bare Co(0001), C atom (bonded to H, C and N; one of 2 alike) of intact adsorbed 1,3-dimethylimidazol-2-ylidene, coverage 1.19 per nm² | r²SCAN ΔSCF on r²SCAN+rVV10 geometries (remark: not checked against measurements) | initial-state part of the C 1s shift (relative to C bonded to H, C and N in gaseous IMe, after adding the adsorbate-free surface's work function): 2.06 eV
hydroxylated rutile-phase SnO2(110) with 4.7 on-top OH and 4.7 bridging OH per square nanometre, C atom (in C2F3O2; bonded to 2 O and C) of the adsorbed product of the step OH* + CF3COOH → O2CCF3* + H2O, coverage 0.78 per nm² | r²SCAN ΔSCF on r²SCAN+rVV10 geometries (remark: not checked against measurements; the product may have lower forms) | initial-state part of the C 1s shift (relative to C bonded to 2 O and C in gaseous CF3COOH): -0.38 eV
bare, distorted (100) surface of cubic TaN, C atom (in C3H9Si; bonded to 3 H and Si; C-Si 1.92 Å) of reacted SiMe3(NHSiMe3) (split into C3H10NSi (on Ta) and C3H9Si (on Ta)), coverage 0.65 per nm² | r²SCAN ΔSCF on r²SCAN+rVV10 geometries (remark: not checked against measurements; the thin slab distorts; the surface is metastable, as it has a lower form; the slab is probably too thin, so it may be 0.4 eV off; other products may be lower) | initial-state part of the C 1s shift (relative to C bonded to 3 H and Si in gaseous SiMe3(NHSiMe3), after adding the adsorbate-free surface's work function): 0.47 eV
bare Cu(111), C atom (bonded to 3 H and C; one of 2 alike) of intact adsorbed HNEt2, coverage 1.14 per nm² | r²SCAN ΔSCF on r²SCAN+rVV10 geometries (remark: not checked against measurements) | initial-state part of the C 1s shift (relative to C bonded to 3 H and C in gaseous HNEt2, after adding the adsorbate-free surface's work function): 1.39 eV
pristine GaAs(110), C atom (bonded to H, 2 C and Co; one of 5 alike) of intact adsorbed CoCp(CO)2, coverage 0.74 per nm² | r²SCAN ΔSCF on r²SCAN+rVV10 geometries (remark: not checked against measurements) | initial-state part of the C 1s shift (relative to C bonded to H, 2 C and Co in gaseous CoCp(CO)2): 1.27 eV
Si(100)-(2×1), with one H on each dimer atom, C atom (in C4H10AlO; bonded to 3 H and Al) of the adsorbed product of the step Si-H* + AlMe2(OiPr) → Si-AlMe(OiPr)* + CH4, coverage 0.85 per nm² | r²SCAN ΔSCF on r²SCAN+rVV10 geometries (remark: not checked against measurements; the product may have lower forms) | initial-state part of the C 1s shift (relative to C bonded to 3 H and Al in gaseous AlMe2(OiPr)): 0.38 eV
uncovered (110) face of molybdenum, C atom (in C6H18HfN3; bonded to 3 H and N; C-N 1.45 Å) of the adsorbed product of the step Hf(NMe2)4 → Hf(NMe2)3* + NMe2*, coverage 0.89 per nm² | r²SCAN ΔSCF on r²SCAN+rVV10 geometries (remark: not checked against measurements; the product may have lower forms) | initial-state part of the C 1s shift (relative to C bonded to 3 H and N in gaseous Hf(NMe2)4, a mean over 8 such atoms, after adding the adsorbate-free surface's work function): 1.32 eV
La2O3(0001) (hexagonal, hydroxylated, 10.0 OH/nm²), C atom (in C7H11NZr; bonded to 3 H and N; one of 2 alike) of the adsorbed product of the step O-H* + O-Zr(C5H5)(NMe2)2* → (O)2Zr(C5H5)(NMe2)* + HNMe2 (earlier: ZrCp(NMe2)3 binds at O-H and loses NMe2 as HNMe2), coverage 0.83 per nm² | r²SCAN ΔSCF on r²SCAN+rVV10 geometries (remark: not checked against measurements; one of several forms of this termination; the surface is metastable, as it has a lower form; the product may have lower forms) | initial-state part of the C 1s shift (relative to C bonded to 3 H and N in gaseous ZrCp(NMe2)3): -0.81 eV
uncovered (111) face of aluminum, C atom (bonded to 3 H and N; C-N 1.45 Å; one of 4 alike) of intact adsorbed Sn(NMe2)4, coverage 0.91 per nm² | r²SCAN ΔSCF on r²SCAN+rVV10 geometries (remark: not checked against measurements; partly dissociated, with a bond stretched by over 18%; at best metastable, as a reacted form is lower) | initial-state part of the C 1s shift (relative to C bonded to 3 H and N in gaseous Sn(NMe2)4, after adding the adsorbate-free surface's work function): 0.28 eV
OH-terminated α-cristobalite SiO2(101) bearing 4.9 single Si–OH groups per square nanometer, C atom (in CHO2Ru; bonded to H and 2 O) of the adsorbed product of the step O-Ru(C5H5)* + HCOOH → O-Ru(O2CH)* + CpH (earlier: RuCp2 binds at O-H and loses Cp as CpH), coverage 0.61 per nm² | r²SCAN ΔSCF on r²SCAN+rVV10 geometries (remark: not checked against measurements; the product may have lower forms) | initial-state part of the C 1s shift (relative to C bonded to H and 2 O in gaseous HCOOH): 0.55 eV
(0001) face of beta-Si3N4 bearing 6.0 NH2 and 6.0 NH species per square nanometre, C atom (in C3NiO3; bonded to O and Ni; one of 3 alike) of the adsorbed product of the step Ni(CO)4 → Ni(CO)3* + CO, coverage 0.67 per nm² | r²SCAN ΔSCF on r²SCAN+rVV10 geometries (remark: not checked against measurements; the product may have lower forms) | initial-state part of the C 1s shift (relative to C bonded to O and Ni in gaseous Ni(CO)4): -1.68 eV
monoclinic zirconium(IV) oxide [P21/c, No. 14], C_O–Sr_Zr, charge +2, on the O site with 3 Zr at 2.05 to 2.16 Å, atom: C with 2 O at 1.31 to 1.32 Å and 2 Zr at 2.36 to 2.64 Å, part of the defect | r²SCAN ΔSCF (remark: such values missed their lab check) | initial-state part of the C 1s shift (relative to interstitial C at charge +4): -3.42 eV
heterostructure of SiO2 on 4H-SiC with (11-20) substrate orientation, C atom (bonded to 1 C at 1.58 Å and 3 Si at 1.89 to 1.96 Å; 1.7 Å from the defect's centre; 3.7 Å into the 4H-SiC from the interface) at a Si vacancy (charge -1; spin moment 1 μB; 2.2 Å into the 4H-SiC from the interface) in a stack | PBEsol ΔSCF on HSE06 geometries (remark: atoms' shifts narrowly missed their lab check; one small model of the interface; includes a wider rearrangement of the stack; atoms move off their sites) | initial-state part of the C 1s shift (relative to the mean line inside the 4H-SiC without the defect): 0.47 eV | final-state (screening) part of the C 1s shift (relative to the mean line inside the 4H-SiC without the defect): -0.02 eV
pristine TiN(100), C atom (in C4H12NSi; bonded to 3 H and N; one of 2 alike) of the adsorbed product of the step SiMe2(NMe2)2 → SiMe2(NMe2)* + NMe2*, coverage 0.86 per nm² | r²SCAN ΔSCF on r²SCAN+rVV10 geometries (remark: not checked against measurements; the product may have lower forms) | initial-state part of the C 1s shift (relative to C bonded to 3 H and N in gaseous SiMe2(NMe2)2, after adding the adsorbate-free surface's work function): 0.12 eV
hydroxylated (0001) surface of wurtzite ZnO with 5.6 bridging OH groups per nm², C atom (bonded to H and 2 C; one of 3 alike) of intact adsorbed pyridine, coverage 0.92 per nm² | r²SCAN ΔSCF on r²SCAN+rVV10 geometries (remark: not checked against measurements; the slab has an unscreened polarization field; a bond of the surface opens) | initial-state part of the C 1s shift (relative to C bonded to H and 2 C in gaseous pyridine, a mean over 3 such atoms): 0.12 eV
fluorinated bixbyite Y2O3(111) with a bridging fluorine density of 3.1 × 10¹⁴ cm⁻², C atom (in C2H3O2; bonded to 2 O and C) of reacted acetic acid (split into C2H3O2 (on Y) and H (on O)), coverage 0.52 per nm² | r²SCAN ΔSCF on r²SCAN+rVV10 geometries (remark: not checked against measurements; other products may be lower) | initial-state part of the C 1s shift (relative to C bonded to 2 O and C in gaseous AcOH): 0.05 eV